Simulation summary

| formula | case | functional | remark | energy change on adsorption of the intact molecule (negative if bound) [eV] |
|---|---|---|---|---|
| amorphous SiO2 with 4.1 OH per 100 Å² of surface | RuO4 adsorbed on a full inhibitor layer of 1,2,4-triazole (bound by triazole + OH* → C2H2N3* + H2O; 3.4 per nm²), 1.45 nm² supercell | r2SCAN+rVV10 | not checked against measurements; one patch of a glass that a learned potential made; the slab has a lower form | -0.54 |
| amorphous Si3N4 with surface densities of 4.3 NH2 and 4.3 NH per nm² | (tert-butyl)phosphine adsorbed, 1.16 nm² supercell | ωB97M-V//r2SCAN+rVV10 | not checked against measurements; one patch of a glass that a learned potential made; the slab has a lower form | -0.58 |
| Ru (0001), bare | bis(ethylcyclopentadienyl)ruthenium adsorbed on a full inhibitor layer of CF3COOH (bound by CF3COOH → C2O2F3* + ½ H2; 6.3 per nm²), 1.57 nm² supercell | optB88-vdW//r2SCAN+rVV10 | not checked against measurements | -1.08 |
| bare W(110) | Mo(C6H6)2 adsorbed on a full inhibitor layer of acetylacetone (enol) (bound by Hacac → C5H7O2* + ½ H2; 2.7 per nm²), 1.48 nm² cell | rev-vdW-DF2//r2SCAN+rVV10 | not checked against measurements; a structure isn't fully relaxed | -0.55 |
| amorphous HfO2 with 6.7 OH per 100 Å² of surface | (ethylcyclopentadienyl)(pyrrolyl)ruthenium adsorbed, 1.19 nm² supercell | ωB97M-V//r2SCAN+rVV10 | not checked against measurements; one patch of a glass that a learned potential made | -2.03 |
| Mo (110), bare | tricarbonyl(trimethylenemethane)ruthenium adsorbed on a full inhibitor layer of acetylacetone (enol) (bound by Hacac → C5H7O2* + ½ H2; 3.3 per nm²), less one molecule per cell,, 1.54 nm² supercell | r2SCAN+rVV10 | not checked against measurements; it binds more strongly between the inhibitors | -0.59 |
| amorphous Al2O3 with 7.2 OH per nm² | tetrakis(dimethylamido)molybdenum adsorbed on a full inhibitor layer of acetylacetone (enol) (bound by Hacac + OH* → C5H7O2* + H2O; 3.6 per nm²), less one molecule per cell,, 1.11 nm² cell | optB88-vdW//r2SCAN+rVV10 | not checked against measurements; one patch of a glass that a learned potential made; the slab has a lower form | -1.04 |
| Cu (111), bare | trimethylamine adsorbed, 0.88 nm² supercell | r2SCAN+rVV10 | - | -1.04 |